Calculated properties

crystal; space group; functional; rms displacement at 298 K (Ca, c) [Å]; rms displacement at 298 K (Ca, perpendicular to c) [Å]; rms displacement at 298 K (Pt, c) [Å]; rms displacement at 298 K (Pt, perpendicular to c) [Å]; rms displacement at 298 K (Te, c) [Å]; rms displacement at 298 K (Te, perpendicular to c) [Å]
CaPtTeO₆; P312; r2SCAN meta-GGA; 0.075; 0.082; 0.070; 0.053; 0.072; 0.054